HSE06 gives a Hg dopant on an Al site (Hg_Al) in alpha-Al2O3 (charge +1, spin 1, about C3 symmetry, nucleus: Al with 6 O at 1.83 to 2.03 Å, 2.82 Å from the atom with the most spin) (remark: the isotropic part lacks core polarization) an isotropic ²⁷Al hyperfine coupling a of -5.56 MHz and an axial ²⁷Al hyperfine coupling b (A∥ = a + 2b) of 0.23 MHz. HSE06 predicts that Ga on Al's site next to Ti on Al's site in wurtzite AlN (P63mc) (charge 0, spin 1/2, about C1 symmetry, nucleus: Al with 4 N at 1.88 to 1.90 Å, 3.03 Å from the atom with the most spin) (remark: the isotropic part lacks core polarization) has an isotropic ²⁷Al hyperfine coupling a of 20.2 MHz and an axial ²⁷Al hyperfine coupling b (A∥ = a + 2b) of 0.87 MHz.